Calculated properties

According to r²SCAN, a Ga atom (with a share of the trapped electrons; neighbours O at 1.86, 1.91 and 1.91 Å; nearest metal Ga at 2.41 Å; 1.0 Å from the defect) at an O vacancy with one H 2.2 Å away (charge -1; as H on metal; the missing O was bonded to 1 In and 2 Ga; the metals nearest to the vacant site are Ga at 1.0 Å, Ga at 1.8 Å, In at 2.7 Å, In at 3.0 Å and Zn at 3.4 Å) in amorphous In-Ga-Zn-O (In:Ga:Zn = 2:1:1) (remark: a learned potential made the glass; metals trap two of the electrons, and in HSE06 such forms are almost never as stable as charge +1) has an excess s-electron population in the atomic sphere over that of the same atom in the absence of the defect of 0.15.

According to r²SCAN, a Zn atom (with a share of the trapped electrons; neighbours O at 1.91, 2.16 and 2.23 Å; nearest metal Ga at 2.35 Å; 2.37 Å from the defect) at interstitial H (charge -1; as a hydroxyl; nearest metals Ga at 2.2 Å, Zn at 2.4 Å, Zn at 2.5 Å, Ga at 2.5 Å and Zn at 2.6 Å) in amorphous In-Ga-Zn-O (In:Ga:Zn = 1:2:1) (remark: a learned potential made the glass; metals trap two of the electrons, and in HSE06 such forms are almost never as stable as charge +1; includes a lasting rearrangement of the glass) has an excess s-electron population in the atomic sphere over that of the same atom in the absence of the defect of 0.10.

According to r²SCAN, a Zn atom (with a share of the trapped electrons; neighbours O at 2.01, 2.01 and 2.12 Å; nearest metal Zn at 2.42 Å; 4.44 Å from the defect) at interstitial H (charge -1; as a hydroxyl; nearest metals Zn at 2.5 Å, Ga at 2.7 Å, Zn at 2.7 Å, In at 2.9 Å and In at 2.9 Å) in amorphous In-Ga-Zn-O (In:Ga:Zn = 2:1:3) (remark: a learned potential made the glass; it may ionize in a larger cell; metals trap two of the electrons, and in HSE06 such forms are almost never as stable as charge +1; includes a lasting rearrangement of the glass) has an excess s-electron population in the atomic sphere over that of the same atom in the absence of the defect of 0.15.